Computed values

Crystal; Symmetry; Theory; Theoretical band-gap energy [eV]
SnF3; C2/c; hybrid DFT (HSE06); 4.99